(2×2)-O/Ru(0001) (0.25 ML, hcp hollow), O atom (bonded to C, and to Ru of the surface; one of 3 alike) of intact adsorbed tricarbonyl(2,3-dimethylbutadiene)ruthenium, areal coverage of 0.99 per square nanometer; RPBE ΔSCF on r²SCAN+rVV10 geometries (remark: not checked against measurements; at best metastable, as a reacted form is lower); core-level O 1s binding-energy shift (relative to O bonded to C in gaseous Ru(dmbd)(CO)3, after adding the adsorbate-free surface's work function): -2.85 eV
wurtzite GaN with B on 8.33% of the cation sites, (0001) film at -1% biaxial strain, one quasi-random Ga44B4N48 cell, uniform polarization reversal through the layered hexagonal structure; r²SCAN+rVV10; volume per cation site (at the transition state): 22.08 Å³; c/a ratio (at the transition state): 1.722; computed band gap (at the transition state): 2.7 eV
the gas-phase reaction Zr(CF3)Cl3 → ZrCl3 + CF3; a collision-limit estimate on CCSD(T)//PBE0-D3(BJ) (remark: not checked against measurements); log10 of an upper bound on the high-pressure rate constant in s⁻¹ (200 °C): -10.8; log10 of an upper bound on the high-pressure rate constant in s⁻¹ (300 °C): -5.6; log10 of an upper bound on the high-pressure rate constant in s⁻¹ (400 °C): -2.0
Al (Fm-3m), under (110)[1-10] shear, all other stress components relaxed; r2SCAN meta-GGA; distance between the Al-Al neighbours that the load stretches most (at 0% shear strain): 2.820 Å; distance between the Al-Al neighbours that the load stretches most (at 1.4% shear strain): 2.830 Å; distance between the Al-Al neighbours that the load stretches most (at 3.5% shear strain): 2.846 Å; distance between the Al-Al neighbours that the load stretches most (at 7% shear strain): 2.875 Å; distance between the Al-Al neighbours that the load stretches most (at 10.5% shear strain): 2.907 Å; distance between the Al-Al neighbours that the load stretches most (at 14% shear strain): 2.941 Å
the gas-phase silylation Nb(CH3O)5 + SiH4 → Nb(CH3O)4(SiH3) + CH3OH; ωB97M-V//ωB97X-D3(BJ) (remark: not checked against measurements); activation enthalpy at 298 K (from separated reactants, singlet path): 130.8 kJ/mol
InGaZnO4 in the amorphous state, In atom (with a share of the trapped electrons; neighbours O at 2.06, 2.10, 2.20 and 2.35 Å; nearest metal Ga at 2.63 Å; 2.16 Å from the defect) at an O vacancy (charge 0; the missing O was bonded to 1 In and 2 Ga; nearest metals Ga at 1.9 Å, In at 2.2 Å, Ga at 3.0 Å, In at 3.0 Å and Zn at 3.5 Å); r2SCAN meta-GGA (remark: such values missed their lab check, which had only other elements; a learned potential made the glass; includes a lasting rearrangement of the glass); quadrupole coupling C_Q of ¹¹⁵In: 324 MHz; field-gradient asymmetry η: 0.30
polar Pca2₁ Hf0.5Zr0.5O2 containing Pb on 6.25% of cation sites together with compensating O-site vacancies on 3.12% of O sites, at zero stress, single quasirandom Hf15Zr15Pb2O62 supercell without domain walls, tensor axes: 1 long axis, 3 along P (P = 0 in fluorite); r2SCAN meta-GGA (remark: not checked against measurements); elastic constant C44: 85 GPa; elastic constant C55: 78 GPa; elastic constant C66: 104 GPa
gas-phase reaction Ge(OH)4 → Ge(OH)3 + OH; PBE0-D3(BJ); Ge-O distance to the leaving ligand in the reactant: 1.750 Å; total Wiberg-Mayer bond order to the leaving ligand: 0.80; relaxed force constant of the bond that breaks: 420 N/m; Bader charge on the leaving ligand in the reactant: -0.63 e; electronic dissociation energy to unrelaxed fragments: 445 kJ/mol
β-phase Si3N4(0001) with surface group densities of 6.0 nm⁻² (NH2) and 6.0 nm⁻² (NH), reaction N-Hf(NEtMe)3* + NH3 + NH3 → N-Hf(NH2)(NEtMe)2* + HNEtMe + NH3 (co-reactant's ligand exchange; following N-H* + Hf(NEtMe)4 → N-Hf(NEtMe)3* + HNEtMe; the grafted Hf is bonded to one NH and one NH2 of the surface), 1.50 nm² supercell; RPBE//r²SCAN+rVV10 (remark: r2SCAN+rVV10 missed its lab check on barriers); activation barrier (from the adsorbed state): 1.07 eV; transition-state energy (relative to the separated reactants): 0.74 eV; reverse barrier (from the adsorbed products): 0.63 eV; overall barrier (largest rise from any state to a later one, desorption included): 1.07 eV
amorphous SiO2 with 4.1 OH per 100 Å² of surface, reaction O-[C5H15N2Si]* + MoO2Cl2 → O-MoOCl2(O[C5H15N2Si])* at a full inhibitor layer of tris(dimethylamino)(methyl)silane (bound by SiMe(NMe2)3 + H* → SiC5H15N2* + C2H7N; 1.4 per nm²), surface cell area 1.45 nm², p = 10 Pa; transition-state theory on HSE06-D3(BJ)//r²SCAN+rVV10 (remark: not checked against measurements; a higher saddle may lie on the way; an unconfirmed saddle; one patch of a glass that a learned potential made; other bonds change too; the product can fall back, so it assumes a further step that takes 1 s; the slab has a lower form; with estimated vibrations); log10 of the net rate per site in s⁻¹, ignoring competing reactions (250 °C): -6.2; log10 of the net rate per site in s⁻¹, ignoring competing reactions (400 °C): -8.0; log10 of the net rate per site in s⁻¹, ignoring competing reactions (550 °C): -9.2
amorphous silicon oxycarbide with 9% C and no H (modelled as Si42C10O64), one Xe atom, at one cell's lowest site, centred 3.46 Å from the nearest atom of the undisturbed glass, closest contact Xe to O 3.49 Å; rev-vdW-DF2 on r²SCAN+rVV10 geometries (remark: not checked against measurements; the glass is a bond-switching model); solution energy (from the free gas, negative if bound): -0.40 eV
polar orthorhombic (Pca21) Hf0.5Zr0.5O2 with Mg on 3.12% of the cation sites and compensating vacancies on 1.56% of the O sites, (111) film at -2% biaxial strain, one quasi-random Zr16Hf15MgO63 cell, uniform polarization reversal with the polar and spacer layers swapping roles; DFT-LDA (remark: not checked against measurements); switching barrier: 47.4 meV per formula unit; energy of the reversed state relative to the start, with the dopants left in place: 28.4 meV per formula unit; spontaneous polarization (half the charge switched along c): 55.3 μC/cm²
otherwise H-covered 4H-SiC(000-1) with bilayer steps, band of the bend of CH bonded to three Si (2 modes per cell) at the reacting site after the step SiH4(g) → SiH3* + H* (at an atom of a step's edge and the lower terrace's nearest (bare Si and bare C); with very narrow terraces), 2.6 nm² surface cell; r²SCAN+rVV10 (remark: the product may have lower forms); harmonic wavenumber (intensity-weighted mean): 958 cm-1; harmonic wavenumber with D in place of H: 827 cm-1
isolated Cu adatom on Cu(111) with in-surface Mo at a concentration of 1/4 ML; transition-state theory on r²SCAN+rVV10 with PBEsol's prefactor (remark: not checked against measurements; the added element's arrangement is assumed); rate per path of hopping in the easiest direction (25 °C): 3.6e+06 s⁻¹; rate per path of hopping in the easiest direction (100 °C): 5.4e+07 s⁻¹; rate per path of hopping in the easiest direction (250 °C): 1.2e+09 s⁻¹; rate per path of hopping in the easiest direction (400 °C): 6.4e+09 s⁻¹
gaseous TaO(NH2)3, name: triamidooxotantalum; ωB97M-V//ωB97X-D3(BJ) (remark: not checked against measurements; the ion is at best metastable); anion vertical detachment energy: 0.78 eV
gas-phase reaction NbO(OMe)3 → NbO(OMe)2 + OMe; a collision-limit estimate on r²SCAN-D4//PBE0-D3(BJ) (remark: not checked against measurements); log10 of an upper bound on the high-pressure rate constant in s⁻¹ (200 °C): -28.4; log10 of an upper bound on the high-pressure rate constant in s⁻¹ (300 °C): -20.0; log10 of an upper bound on the high-pressure rate constant in s⁻¹ (400 °C): -14.1
gaseous YCl3(CO); PBE0-D3(BJ); dipole moment: 1.48 D; HOMO energy: -8.94 eV; computed HOMO-LUMO gap: 6.01 eV; zero-point energy: 26.1 kJ/mol; standard entropy at 298 K: 411 J/(mol K); harmonic wavenumber of the strongest infrared band: 375 cm-1
Au1 Cu3 (Pm-3m), anti-phase boundary on the (111) plane, R = 1/2[1-10]; LDA on r²SCAN geometries (remark: the same calculation in r2SCAN missed its lab check); fault energy: 113 mJ/m²
hydroxylated monoclinic ZrO2(-111) surface (4.5 bridging OH/nm²), O atom (bonded to Ru, and to Zr of the surface; one of 2 alike) of intact adsorbed RuO4, areal coverage of 0.75 per square nanometer; r²SCAN on r²SCAN+rVV10 geometries (remark: a bond of the surface opens); Bader charge of O (ground state): -0.79 e; range of the initial-state O 1s shifts over the like atoms (highest less lowest): 0.13 eV
gaseous MoMe, name: methylmolybdenum; ωB97M-V//ωB97X-D3(BJ); change in the cation's energy on relaxing from the neutral's geometry: -0.03 eV; change in the anion's energy on relaxing from the neutral's geometry: 0.00 eV
MoO2Cl2(a) → MoOCl2(a) + O(a) on the Si-terminated (110) face of Mo3Si; harmonic transition-state theory on optB88-vdW//rev-vdW-DF2 (remark: the same calculation in rev-vdW-DF2 missed its lab check on barriers; it probably has a faster way to split); log10 of the forward rate constant in s⁻¹ (200 °C): 6.1; log10 of the forward rate constant in s⁻¹ (300 °C): 7.4; log10 of the forward rate constant in s⁻¹ (400 °C): 8.3; log10 of the backward rate constant in s⁻¹ (300 °C, per site at unit coverages): 7.1; log10 of the reaction probability per collision from the gas (300 °C): 0.0
SrTiO3 in the perovskite structure with 1 La and 1 Al substituting for Sr and Ti, respectively, per 4 f.u., lowest arrangement found, (001) film clamped to the lattice of SrVO3, space group P2, pseudocubic axes a ≤ b; r²SCAN+rVV10 (remark: not checked against measurements; for one orientation of the dopants; omits the quantum motion that keeps real SrTiO3 non-polar; includes local shifts around the defects); mean polar displacement of Ti along a: 0.000 Å; mean polar displacement of Ti along b: 0.000 Å; mean polar displacement of Ti along c: 0.008 Å; ionic polarization from formal charges: 0.2 μC/cm²
gas-phase dissociative ionization e⁻ + FeCpEt(CO) → FeCpEt + CO⁺ + 2 e⁻; ωB97M-V//ωB97X-D3(BJ) (remark: not checked against measurements; a ground state's spin is unsure); thermochemical threshold energy at 0 K: 14.85 eV
amorphous Ga2O3, Ga atom (neighbours O at 1.86, 1.92, 1.93 and 2.07 Å; H at 1.62 Å; nearest metal Ga at 2.95 Å; 1.62 Å from the defect) at an O vacancy holding one H (charge +1; as H on metal; the missing O was bonded to 3 Ga; nearest metals Ga at 1.7 Å, Ga at 2.0 Å, Ga at 2.0 Å, Ga at 2.9 Å and Ga at 3.1 Å); r2SCAN meta-GGA (remark: such values missed their lab check; a learned potential made the glass); quadrupole coupling C_Q of ⁷¹Ga: -13.4 MHz; field-gradient asymmetry η: 0.45
polar Pca2₁ Hf0.5Zr0.5O2 containing Y on 12.5% of cation sites together with compensating O-site vacancies on 3.12% of O sites, at zero stress, single quasirandom Hf14Zr14Y4O62 supercell without domain walls, tensor axes: 1 long axis, 3 along P (P = 0 in fluorite); DFT-LDA (remark: not checked against measurements); piezoelectric constant d31: 4.7 pm/V; piezoelectric constant d32: -3.9 pm/V; piezoelectric constant d15: 5.2 pm/V; piezoelectric constant d24: 14.8 pm/V
amorphous indium gallium zinc oxide with an atomic ratio of In:Ga:Zn = 1:1:4, Ga atom (bonded to 4 O; 3.14 Å from the defect) at an O vacancy (charge 0; the missing O was bonded to 2 Ga and 1 Zn; nearest metals Ga at 1.4 Å, Ga at 1.6 Å, Zn at 1.7 Å, Ga at 3.1 Å and Ga at 3.5 Å); LAK on r²SCAN geometries (remark: such values missed their lab check; a learned potential made the glass); quadrupole coupling C_Q of ⁷¹Ga: 7.6 MHz
rutile TiO2/SnO2 (101) superlattice, alternating 2 and 1 cation planes, zero stress; GGA-PBEsol (remark: not checked against measurements; the rutile cell can't hold a distortion that may lower it); energy relative to 0.667 rutile TiO2 + 0.333 rutile SnO2: 68.7 meV per formula unit
amorphous indium gallium zinc oxide with an atomic ratio of In:Ga:Zn = 3:1:1, O atom (neighbours In at 2.12 Å (which has 4 O), In at 2.21 Å (6 O), In at 2.26 Å (5 O), In at 2.27 Å (6 O); 2.7 Å from the defect) at an O vacancy holding one H (charge 0; as H on metal; the missing O was bonded to 3 In; nearest metals In at 2.0 Å, In at 2.1 Å, In at 2.1 Å, Ga at 3.5 Å and In at 3.8 Å); HSE06 on r²SCAN geometries (remark: not checked against measurements; a learned potential made the glass; it may ionize in a larger cell; this form is never the stable one in HSE06); isotropic ¹⁷O hyperfine coupling: -64.3 MHz; principal ¹⁷O hyperfine value (smallest in size): -53.9 MHz; principal ¹⁷O hyperfine value (middle in size): -54.2 MHz; principal ¹⁷O hyperfine value (largest in size): -84.8 MHz
LaCl3(10-10), top La atom (originally bonded to 8 Cl) carrying 1 PMe3, 1.96 nm² cell; r²SCAN+rVV10; Bader charge of the La atom: 2.10 e; total Bader charge of the ligands: 0.14 e; outward displacement of the La atom: 0.17 Å; length of the La atom's shortest bond to the surface: 2.93 Å; number of the La atom's remaining bonds to the surface: 8
gas-phase reaction InH2(iBu) → InH3 + Me2C=CH2; r²SCAN-D4//PBE0-D3(BJ) (remark: not checked against measurements); activation enthalpy at 298 K (one step): 107.2 kJ/mol
single carbon solute atom on a substitutional site 4.4 Å below the (111) surface of iridium, C shifts off the site during geometry optimization; rev-vdW-DF2; height of C above the clean surface's top atoms: -3.36 Å; displacement of C from the lattice site: 1.81 Å; distance from C to the nearest Ir: 2.01 Å; Bader charge of C: -0.50 e; largest displacement of a host atom: 0.10 Å
nitrided SiO2 on 4H-SiC(11-20), N atom (bonded to 3 Si at 1.74 to 1.76 Å; 0.9 Å into the 4H-SiC from the interface) in a stack; HSE06 hybrid DFT (remark: one small model of the interface); intrinsic-atomic-orbital (IAO) charge of N (ground state): -1.08 e